| compound | space group | theory | remark | result | experiment |
|---|---|---|---|---|---|
| ordered K0.5Na0.5LiSe | P4mm, tetragonal | r2SCAN meta-GGA | - | me* 0.30 m0 | - |
| strontium tungstate (SrWO4) | Cmc21, orthorhombic | r2SCAN meta-GGA | doubtful: it includes the strain energy of another functional's geometry | formation energy from the elements -2.78 eV/atom | SrWO4 (tetragonal, I41/a): formation enthalpy = -1639.7 kJ/mol (298 K) |